Simulation summary

## Si/Ti-terminated TiSi(210) with one Ti atom 5.1 Å below the surface replaced by Rh, axes b < c < a
rev-vdW-DF2 results
Rh height above the topmost atoms of the clean surface: -5.11 Å
Rh displacement from the ideal lattice site: 0.03 Å
shortest d(Rh–Si): 2.51 Å
AIM atomic charge q_Rh: -0.70 e
largest shift in a host atom's position: 0.09 Å